First-principles data

At the harmonic transition-state theory on rev-vdW-DF2 level, the H-elimination step cyclo[CH(O)CH2CH2CHCHCH]* → cyclo[CH(O)CH2CHCHCHCH]* + H* on an Mo(110) slab (remark: this method missed its lab check on barriers) shows a log10 of the forward rate constant in s⁻¹ (200 °C) of 11.8, a log10 of the forward rate constant in s⁻¹ (300 °C) of 12.0, a log10 of the forward rate constant in s⁻¹ (400 °C) of 12.2 and a log10 of the backward rate constant in s⁻¹ (300 °C, per site at unit coverages) of 6.2. According to r2SCAN+rVV10, the reaction [C2H3O2]* + MoOF4 → F* + [C2H3O2]MoOF3 at a full inhibitor layer of acetic acid (bound by AcOH + OH* → C2H3O2* + H2O; 3.4 per nm²) on a-SiO2 (4.1 OH/nm²) (1.45 nm² surface unit cell) (remark: not checked against measurements; one patch of a glass that a learned potential made; the slab has a lower form) has a reaction energy (from the separated reactants to the adsorbed products) of -1.26 eV and a reaction energy (from the separated reactants to the separated products) of -0.29 eV. According to PBE0-D3(BJ), the gas-phase reaction Ge(OH)2 → Ge(OH) + OH (remark: not checked against measurements) has a bond dissociation enthalpy at 298 K of 433.2 kJ/mol and a reaction entropy at 298 K and 1 bar of 151 J/(mol K). According to r2SCAN, an O atom (bonded to 2 In and 1 Zn; 2.59 Å from the defect) at an O vacancy holding one H (charge +1; as H on metal; the missing O was bonded to 3 In and 1 Zn; nearest metals Zn at 1.9 Å, In at 2.2 Å, In at 2.4 Å, In at 2.6 Å and In at 3.5 Å) in amorphous In-Ga-Zn oxide (In:Ga:Zn = 2:1:1) (remark: such values missed their lab check; a learned potential made the glass) has a quadrupole coupling C_Q of ¹⁷O of 4.84 MHz and a field-gradient asymmetry η of 0.17. According to rev-vdW-DF2, surface-bound AlCl2I on aluminum-terminated θ-CuAl2(001) (remark: this method missed its lab check on binding energies) has a harmonic free energy of adsorption at 10 Pa (200 °C) of -0.68 eV, a harmonic free energy of adsorption at 10 Pa (300 °C) of -0.42 eV and a harmonic free energy of adsorption at 10 Pa (400 °C) of -0.16 eV. At the r2SCAN+rVV10 level, anatase-phase TiO2 with 1 Ti replaced by W and 2 O replaced by N in a cell of 8 formula units (most stable configuration found, fully relaxed cell, Cm symmetry, parent anatase axes a ≤ b) (remark: this method missed its lab check) shows a soft-mode frequency along a of 262 cm-1, a soft-mode frequency along b of 167 cm-1, a soft-mode frequency along c of 304 cm-1, a soft-mode share of the ionic permittivity along a of 0.63, a soft-mode share of the ionic permittivity along b of 0.11 and a soft-mode share of the ionic permittivity along c of 0.35. At the RPBE on rescaled rev-vdW-DF2 geometries level, F in place of one Ta atom 3.3 Å below the N-terminated ε-TaN(10-11) surface (F relaxes off the site) (remark: the same calculation in rev-vdW-DF2 missed its lab check on pure metals) shows a substitution energy (F taken from gaseous HF minus ½ H2, Ta returned to solid Ta) of 4.37 eV. At the PBEsol ΔSCF on HSE06 geometries level, a Si atom (bonded to 1 O at 1.65 Å and 3 Si at 2.32 to 2.39 Å; 1.7 Å from the defect's centre; 1.2 Å into the Si from the interface) at an O vacancy with added H (charge 0; spin moment 1 μB; 1.1 Å into the Si from the interface) in a stack of SiO2/Si(001) stack (structure 2) (remark: atoms' shifts narrowly missed their lab check; one small model of the interface; the passivant doesn't stay bonded at the defect; the frozen core made Si's shifts 12% too large in test molecules) shows an initial-state part of the Si 2p shift (relative to the mean line inside the Si without the defect) of 0.46 eV and a final-state (screening) part of the Si 2p shift (relative to the mean line inside the Si without the defect) of 0.34 eV.